Sn$_4$SbTeSe$_2$ in P2/m, No. 10; r2SCAN+rVV10; band center ε_4p − E$_F$ of occupied Se states -3.28 eV
NiInSe2 in Cc; DFT (r2SCAN); band center ε_4p − E$_F$ of occupied Se states -4.42 eV
Hf2Ti4Ge3C3 in C2/c; DFT (r2SCAN); band center ε_4p − E$_F$ of occupied Ge states -3.25 eV; C 2p orbital occupancy per atom 3.3; band center ε_2p − E$_F$ of occupied C states -3.71 eV
EuFe$_4$Sb$_{12}$ in Im$\bar{3}$, No. 204; DFT (r2SCAN); band center ε_5s − E$_F$ of occupied Sb states -9.35 eV; Sb 5p orbital occupancy per atom 3.3; band center ε_5p − E$_F$ of occupied Sb states -3.13 eV
Y$_5$Bi$_4$Te in Immm, No. 71; r2SCAN+rVV10; band center ε_5s − E$_F$ of occupied Te states -12.68 eV; Te 5p orbital occupancy per atom 4.6; band center ε_5p − E$_F$ of occupied Te states -4.38 eV
ordered SnTe$_{0.8}$S$_{0.2}$ in I4/mmm, No. 139; r2SCAN+rVV10; band center ε_5p − E$_F$ of occupied Te states -3.30 eV; S 3p orbital occupancy per atom 4.6; band center ε_3p − E$_F$ of occupied S states -3.56 eV
CuIn2Se4 in C2/m; r2SCAN+rVV10; band center ε_4p − E$_F$ of occupied Se states -3.08 eV
La5SnSb4 in I4/m; r2SCAN+rVV10; band center ε_5p − E$_F$ of occupied Sn states -0.77 eV; Sb 5s orbital occupancy per atom 1.5; band center ε_5s − E$_F$ of occupied Sb states -8.33 eV; Sb 5p orbital occupancy per atom 3.8; band center ε_5p − E$_F$ of occupied Sb states -1.54 eV
KPu$_2$Br$_8$ in P$\bar{1}$, No. 2; r2SCAN+U; band center ε_4p − E$_F$ of occupied Br states -2.08 eV
La$_6$Sb$_3$As$_2$Se in C2/m, No. 12; r2SCAN+rVV10; band center ε_5p − E$_F$ of occupied Sb states -2.05 eV; As 4s orbital occupancy per atom 1.5; band center ε_4s − E$_F$ of occupied As states -10.34 eV; As 4p orbital occupancy per atom 3.8; band center ε_4p − E$_F$ of occupied As states -2.36 eV; Se 4p orbital occupancy per atom 4.6
LiPaTiSe$_4$ in Imma, No. 74; r2SCAN+rVV10; band center ε_4p − E$_F$ of occupied Se states -3.41 eV
BaMgSnSb2 in Cmc21; r2SCAN+rVV10; band center ε_5s − E$_F$ of occupied Sb states -9.36 eV; Sb 5p orbital occupancy per atom 4.3; band center ε_5p − E$_F$ of occupied Sb states -2.51 eV
Y$_2$MgSnC in P4/mmm, No. 123; DFT (r2SCAN); band center ε_2p − E$_F$ of occupied C states -2.12 eV
LaAuTe in P4/nmm, No. 129; r2SCAN+rVV10; band center ε_5s − E$_F$ of occupied Te states -10.82 eV; Te 5p orbital occupancy per atom 4.5; band center ε_5p − E$_F$ of occupied Te states -2.37 eV
Ni2GaSe3 in Cc; DFT (r2SCAN); band center ε_4p − E$_F$ of occupied Se states -4.12 eV
Cm2SiI2 in P-3m1; r2SCAN+rVV10; band center ε_5p − E$_F$ of occupied I states -3.44 eV
CaInBi in Pnma, No. 62; r2SCAN+rVV10; band center ε_6p − E$_F$ of occupied Bi states -2.44 eV
ThSiTe in I4/mmm, No. 139; r2SCAN+rVV10; band center ε_5s − E$_F$ of occupied Te states -11.31 eV; Te 5p orbital occupancy per atom 4.3; band center ε_5p − E$_F$ of occupied Te states -3.02 eV
Y$_4$Sb$_2$AsSe in P2/m, No. 10; r2SCAN+rVV10; band center ε_4s − E$_F$ of occupied As states -11.27 eV; As 4p orbital occupancy per atom 4.0; band center ε_4p − E$_F$ of occupied As states -3.16 eV; Se 4p orbital occupancy per atom 4.7; band center ε_4p − E$_F$ of occupied Se states -4.85 eV
Hf$_2$SnSb$_3$ in P$\bar{4}$m2, No. 115; DFT (r2SCAN); band center ε_5s − E$_F$ of occupied Sb states -9.51 eV; Sb 5p orbital occupancy per atom 3.5; band center ε_5p − E$_F$ of occupied Sb states -3.08 eV
RbCe$_2$Se$_3$ in P6$_3$/mmc, No. 194; r2SCAN+rVV10; band center ε_4p − E$_F$ of occupied Se states -3.64 eV
Pt2InS3 in P-3m1; DFT (r2SCAN); band center ε_3p − E$_F$ of occupied S states -4.94 eV
U$_2$W$_2$C$_3$ in C2/m, No. 12; DFT (r2SCAN); band center ε_2p − E$_F$ of occupied C states -3.91 eV
La6PtAs2S3 in C2/m; r2SCAN+rVV10; band center ε_4s − E$_F$ of occupied As states -10.40 eV; As 4p orbital occupancy per atom 3.7; band center ε_4p − E$_F$ of occupied As states -2.41 eV; S 3p orbital occupancy per atom 4.6; band center ε_3p − E$_F$ of occupied S states -4.36 eV
La$_6$AsTe$_3$S$_2$ in C2/m, No. 12; r2SCAN+rVV10; band center ε_3p − E$_F$ of occupied S states -4.68 eV
HfZrCSb in P$\bar{6}$m2, No. 187; DFT (r2SCAN); band center ε_5s − E$_F$ of occupied Sb states -9.94 eV; Sb 5p orbital occupancy per atom 3.5; band center ε_5p − E$_F$ of occupied Sb states -3.43 eV
AgInS2 in Pmn21; r2SCAN+rVV10; band center ε_3p − E$_F$ of occupied S states -3.95 eV
BaNiPuS$_3$ in Cmcm, No. 63; DFT (r2SCAN); band center ε_5f − E$_F$ of occupied Pu states -1.40 eV; S 3p orbital occupancy per atom 4.8; band center ε_3p − E$_F$ of occupied S states -3.84 eV
Ba$_2$TiSeS$_3$ in Immm, No. 71; r2SCAN+rVV10; band center ε_3p − E$_F$ of occupied S states -2.07 eV
Ag$_2$MgGaTe$_4$ in I$\bar{4}$, No. 82; r2SCAN+rVV10; band center ε_5s − E$_F$ of occupied Te states -10.87 eV; Te 5p orbital occupancy per atom 4.7; band center ε_5p − E$_F$ of occupied Te states -2.19 eV
LaPdCuAs$_2$ in I$\bar{4}$m2, No. 119; DFT (r2SCAN); band center ε_3d − E$_F$ of occupied Cu states -3.26 eV; As 4s orbital occupancy per atom 1.6; band center ε_4s − E$_F$ of occupied As states -11.61 eV; As 4p orbital occupancy per atom 3.7; band center ε_4p − E$_F$ of occupied As states -3.93 eV
PdAlTe$_4$ in C2/m, No. 12; r2SCAN+rVV10; band center ε_5p − E$_F$ of occupied Te states -2.93 eV